PBEsol on rescaled r²SCAN geometries run on orthorhombic ZrSi2 in Cmcm, no. 63, free-standing [001] nanowire (d = 1.56 nm), longitudinal transport at 300 K, one 42-atom Zr14Si28 unit per period (remark: not checked against measurements; partly reconstructed from the ideal cut) finished: ballistic conductance (Fermi level shifted by -0.2 eV) = 4.23 G₀, ballistic conductance (Fermi level shifted by -0.1 eV) = 6.43 G₀, ballistic conductance (Fermi level shifted by +0.1 eV) = 6.87 G₀, ballistic conductance (Fermi level shifted by +0.2 eV) = 5.89 G₀